Computed values

Compound, Case, Theory, Remark, Deformation energy vs. the unstressed lattice [meV per formula unit], Average in-plane stress (tensile positive) [GPa]
perovskite NaTaO3, "(110) film at 0% biaxial strain, space group P-1", r²SCAN+rVV10, not checked against measurements, 1.5, 0.0